DFT results

HSE06 with spin-orbit coupling where it matters, at 300 K run on HgAg2GeTe3S (space group P1, no. 1), carriers: holes finished: valence-band DOS effective mass m_d* from HSE06 = 0.48 m0